1. Hf4NiSn (P4/mcc): optB86b-vdW calculated band gap 0.00 eV